When an As atom (bonded to 3 Ru of the surface) of reacted AsH3 (split into As (on Ru) and 3 × H (on Ru)) on uncovered (0001) face of ruthenium (surface coverage 0.99 nm⁻²) is calculated with PBEsol ΔSCF on r2SCAN+rVV10 geometries (remark: its lab check passed, but had no case like this; its calibration, in a metal, may not carry over; other products may be lower), the As 3d5/2 binding energy (referenced to the Fermi level, calibrated to one measured line) is 40.36 eV.
When a surface As atom (bonded to 3 Ga, and to Si of the adsorbate; 0.4 Å below the adsorbate-free surface's top heavy atom) beside reacted SiCl4 (split into Cl3Si (on As) and Cl (on Ga)) on bare GaAs(110) (coverage 0.74 per nm²) is calculated with HSE06 ΔSCF on r2SCAN+rVV10 geometries (remark: its lab check passed, but had no case like this; its calibration, in a metal, may not carry over; other products may be lower), the binding energy Eb of the arsenic 3d5/2 level with respect to the vacuum level of the surface without adsorbates (calibrated to one measured line) is 46.41 eV.
We ran r2SCAN ΔSCF on r2SCAN+rVV10 geometries on an As atom (bonded to 3 H, and to Ni of the surface) of intact adsorbed AsH3 on clean NiSi(010) (Pnma setting, b the shortest axis) (surface coverage 0.89 nm⁻²) (remark: its lab check passed, but had no case like this; the thin slab distorts; the surface is metastable, as it has a lower form; its calibration, in a metal, may not carry over; at best metastable, as a reacted form is lower) and found that its As 3d5/2 binding energy (referenced to the Fermi level, calibrated to one measured line) is 42.66 eV.
We ran RPBE ΔSCF on r2SCAN+rVV10 geometries on an As atom (bonded to 3 H, and to Mo of the surface) of intact adsorbed AsH3 on Mo(110), with half a layer of O in threefold hollows (2×1) (coverage 0.89 per nm²) (remark: its lab check passed, but had no case like this; its calibration, in a metal, may not carry over; at best metastable, as a reacted form is lower) and found that its As 3d5/2 binding energy (referenced to the Fermi level, calibrated to one measured line) is 42.61 eV.